{"formula": "transformation of H2O plus Zn(OH)(SH)(H2O)2 into H2S plus Zn(OH)2(H2O)2 under aqueous conditions", "case": "undissociated molecules at 1 mol/L in pure water, no explicit solvent", "xc": "DLPNO-CCSD(T)/CBS//B3LYP-D4 plus ωB97M-V/SMD solvation", "remark": "checked against only a few measurements", "Gibbs energy of reaction at 25 °C [kJ/mol]": 47.3}
{"formula": "SnSSe (Se-Sn-S from the bottom) on SnSe2 bilayer sliding from AbC AbC to AbC BcA stacking", "case": "sites lettered from the bottom, anions in capitals, strained to a common lattice", "xc": "LDA", "remark": "not checked against measurements", "peak interlayer shear stress (out of AbC AbC stacking) [MPa]": 650}
{"formula": "hydrogen-terminated silicon (110) with one Si-H bond per top-layer atom", "case": "etch step (*Si)(*SiH)SiBr2 + HBr(g) → (*Si)SiBr3 + *SiH2 (HBr breaking the Si-Si chain bond; once the site has reacted with 1 HBr), 1.25 nm² cell", "xc": "r2SCAN+rVV10", "length of the new Si-Br bond in the product [Å]": 2.34, "length of the new Si-H bond in the product [Å]": 1.52}
{"formula": "c-indium(III) oxide", "case": "Mg–vacancy defect pair (Mg_In–V_In), on the In site with 6 O neighbours at a mean 2.18 Å and the In site with 6 O neighbours at a mean 2.19 Å, net spin 2 μB at charge 0 and 1 μB at charge -1", "xc": "r2SCAN", "remark": "such values missed their lab check", "relaxation energy (charge 0, from the geometry of charge -1) [eV]": 0.67, "Huang Rhys factor (charge 0, from the geometry of charge -1)": 26, "effective phonon energy (charge 0, along the 0/-1 configuration coordinate) [meV]": 20, "effective phonon energy (charge -1, along the 0/-1 configuration coordinate) [meV]": 30}